Computed values

Calculations on the Sc-La pair (Sc_{Hf}–La_{Hf}) in HZO [Pc, no. 7] (polar orthorhombic phase, Hf and Zr in alternate (001) planes, charge -1, spin 1/2, about C1 symmetry, nucleus: La with 8 O at 2.30 to 2.94 Å, part of the defect, 2.31 Å from the atom with the most spin) with r²SCAN on HSE06 geometries (remark: this charge is never the stable one) yield a local spin population from Voronoi analysis of 0.033 electrons.